Calculated properties

1. film of HfW₂(100) on BeO(101̄0), lattice match 3: r2SCAN+rVV10 (remark: this method failed a lab check: work of separation) ideal work of separation (W_sep) 1.40 J m⁻²
2. film of IrGe(011) on HfSe₃(001): r2SCAN+rVV10 (remark: this method failed a lab check: work of separation) ideal work of separation (W_sep) 0.830 J m⁻²
3. Pnma SrCaSn(100) on I4/mmm Ba2HfS4(001): r2SCAN+rVV10 ideal work of separation (W_sep) 0.898 J m⁻², minimum interfacial distance 2.73 Å, dipole-induced potential shift at the interface -0.210 eV
4. film of NiAl(110) on LaMg(110): r2SCAN+rVV10 ideal work of separation (W_sep) 2.45 J m⁻², minimum interfacial distance 2.69 Å, work function difference (film minus the substrate) 1.45 eV
5. Fm-3m YP(100) on Pm-3m CuAu3(100): r2SCAN+rVV10 ideal work of separation (W_sep) 1.80 J m⁻², minimum interfacial distance 2.61 Å, work function difference (film minus the substrate) -0.929 eV
6. film of ScAlO₃(100) on In₂O₃(110): r2SCAN+rVV10 ideal work of separation (W_sep) 1.89 J m⁻², minimum interfacial distance 2.06 Å, dipole-induced potential shift at the interface 0.569 eV
7. Sb(0001) on TaN-ended Ta2N(−12−11) (ε-Fe2N structure): r2SCAN+rVV10 separation work 1.50 J m⁻², interlayer distance at the interface 2.29 Å
8. film of Ta₅Si₃(110) on Si₂CN₄(100): r2SCAN+rVV10 (remark: this method failed a lab check: work of separation) ideal work of separation (W_sep) 2.67 J m⁻²
9. film of Al(100) on TiC(100), lattice match 2: r2SCAN+rVV10 ideal work of separation (W_sep) 1.94 J m⁻², minimum interfacial distance 2.03 Å, work function difference (film minus the substrate) -0.204 eV
10. film of ThO₂(111) on hexagonal MoTe₂(0001), lattice match 2: r2SCAN+rVV10 ideal work of separation (W_sep) 0.392 J m⁻², minimum interfacial distance 3.14 Å, dipole-induced potential shift at the interface -0.0923 eV
11. film of Cu(111) on K₂Se(111), lattice match 2: r2SCAN+rVV10 (remark: this method failed a lab check: work of separation) ideal work of separation (W_sep) 0.422 J m⁻²
12. film of tetragonal GeO₂(110) on Ba₂CaWO₆(110): r2SCAN+rVV10 ideal work of separation (W_sep) 1.60 J m⁻², minimum interfacial distance 1.77 Å, dipole-induced potential shift at the interface 3.77 eV
13. film of ZnAl₂O₄(100) on PtP₂(100): r2SCAN+rVV10 ideal work of separation (W_sep) 2.51 J m⁻², minimum interfacial distance 1.62 Å, dipole-induced potential shift at the interface 0.263 eV
14. film of MnTe(101̄0) on PbI₂(0001) [4H polytype]: r2SCAN+rVV10 ideal work of separation (W_sep) 0.186 J m⁻², minimum interfacial distance 4.01 Å, dipole-induced potential shift at the interface 0.0124 eV
15. Pm-3m PdCu3(110) on Cm AlGa3N4(010) [wurtzite (11-20)]: r2SCAN+rVV10 (remark: this method failed a lab check: work of separation) ideal work of separation (W_sep) 2.03 J m⁻²
16. film of Mo₂C(010) on CoSi(111): r2SCAN+rVV10 ideal work of separation (W_sep) 4.40 J m⁻², minimum interfacial distance 1.89 Å, work function difference (film minus the substrate) -0.649 eV